Simulation summary

Q: What does DFT-LDA give for the (11-20) surface of InGaAs2 (P3m1) (8.4 Å film)?
A: The electron affinity is 4.17 eV.

Q: What does HSE06@PBE give for the (110) facet of stishovite (SiO2) (P42/mnm, #136) (d_slab = 12.0 Å)?
A: The electron affinity is 3.46 eV.
Experimentally, SiO2 (phase not stated) has an electron affinity of 0.9 eV.

Task: estimate the GGA-PBEsol result for rhombohedral In2NAs (11-20) (R3m, #160) (d_slab = 5.8 Å).
Answer: electron affinity 4.59 eV

Task: estimate the PBEsol+SOC result for beta-GeTe (100) (d_slab = 17.9 Å) (remark: doubtful: the cells may differ in a second way, such as a distortion that only some of them made, so their differences needn't come from the stated change).
Answer: electron affinity 3.89 eV
Experiment gives GeTe (R3m) an electron affinity of 4.2 eV (2e+20 carriers per cm³, from Al-Al2O3-GeTe junction, tunnelling).

Task: estimate the GGA-PBEsol result for the (11-20) surface of Li2HCl (R-3m) (15.0 Å film).
Answer: electron affinity 1.78 eV

Task: estimate the HSE06@PBE result for a (11-20) film of GaP (about 8 Å thick, with N for the outermost P).
Answer: electron affinity 3.96 eV

Q: What does GGA-PBEsol give for the (10-10) facet of rhombohedral sodium lanthanum telluride (NaLaTe2) (R-3m, #166) (d_slab = 4.0 Å)?
A: The electron affinity is 3.86 eV.

Task: estimate the RPBE result for the (100) surface of Al5PAs4 (Imm2) (8.0 Å film).
Answer: electron affinity 3.92 eV

Q: What does HSEsol give for the (100) facet of monoclinic magnesium hafnium titanium oxide (MgHfTiO5) (C2/m, #12) (d_slab = 10.0 Å)?
A: The electron affinity is 4.29 eV.

Task: estimate the r²SCAN+D4 result for a freestanding sheet of monoclinic As2Se3 (C2/m, #12) (2-layer).
Answer: electron affinity 4.40 eV

Task: estimate the r²SCAN+D4 result for wurtzite AlP (10-10) (d_slab = 13.4 Å).
Answer: electron affinity 3.82 eV

Task: estimate the r²SCAN+rVV10 result for the (100) facet of tetragonal potassium aluminum fluoride (KAlF4) (I-4m2, #119) (d_slab = 18.3 Å).
Answer: electron affinity 2.07 eV

Task: estimate the DFT-LDA result for a freestanding sheet of hexagonal BN (P-6m2, #187) (2-layer) (remark: doubtful).
Answer: electron affinity 1.84 eV
Measurements on BN (cubic, F-43m) find an electron affinity of -0.3 eV.

Q: What does HSE06@PBE give for a freestanding sheet of monoclinic Li2TeO3 (C2/c, #15) (2-layer)?
A: The electron affinity is 1.82 eV.

Task: estimate the GGA-PBE result for the (100) surface of Y2ScInN4 (I-4m2) (7.2 Å film).
Answer: electron affinity 2.62 eV

Task: estimate the GGA-PBEsol result for the (11-20) surface of Pb2SSe (P3m1) (10.1 Å film).
Answer: electron affinity 3.04 eV